DFT results

Compound, Case, Method, Remark, Result
near-surface F diffusion into the Al-terminated NiAl(100) slab, "1.5 F atoms/nm², from its most stable site up to 2.15 Å deep to that 2.15 to 4.3 Å deep", rev-vdW-DF2, not checked against measurements, overall barrier (without zero-point energy) 1.02 eV; zero-point correction to the barrier 0 eV; rate prefactor (300 °C) 3.4e+12 s⁻¹
β-ZrF₄(100) surface, "ligand transfer F* + HCOOH → HCOO* + HF, which hands HCOO to a top Zr atom (originally bonded to 6 F), 1.54 nm² cell", HSE06-D3(BJ)//r2SCAN+rVV10, r2SCAN+rVV10 missed its lab check on barriers; the product has a lower form; the saddle may be that of another motion, "overall barrier (largest rise from any state to a later one, desorption included) 1.93 eV"